SevenNet-0 (machine-learned potential) run on ordered HfVW0.5Mo0.5 [C2/m] finished: volume per atom = 17 Å³/atom
vdW-DF-cx run on MnWCoNi [Fmmm], +0.75% (001) biaxial strain finished: DOS(EF) = 1.315 states/eV per atom